Computed values

r²SCAN predicts that Mg2Ti2XeF14 [P-1] has a density of 3.12 g/cm³, an energy above competing phases of 22 meV/atom and a cohesive energy of 4.55 eV/atom.